Simulation summary

Q: What does DFT-PBE give for cubic Rb2AuInBr6 (No. 225) (same cell size and shape as Rb2AuInI6)?
A: The mean distance from the Br site to its 2 nearest neighbours is 2.980 Å.

Q: What does DFT-PBE give for monoclinic In4BrSe2S (No. 8)?
A: The mean distance from the Br site to its 2 nearest neighbours is 2.846 Å.